- BaS in P6_3/mmc, under uniaxial strain of +2.4% in the [1-100] direction, other dimensions fixed: GGA-PBEsol lowest ω_opt(Γ) (< 0 if imaginary) 44.01 cm-1
- SnGeO4 in Cmmm, +1% biaxial strain in the (001) plane: rigid-ion Morse (force field) lowest ω_opt(Γ) (< 0 if imaginary) 168.1 cm-1
- Ag2CuSn in P3m1: MACE-MPA-0 (machine-learned potential) lowest ω_opt(Γ) (< 0 if imaginary) 49.98 cm-1
- tetragonal rutile SnO2: PET-MAD-S 1.6+D3(BJ) (machine-learned potential) lowest ω_opt(Γ) (< 0 if imaginary) 113.8 cm-1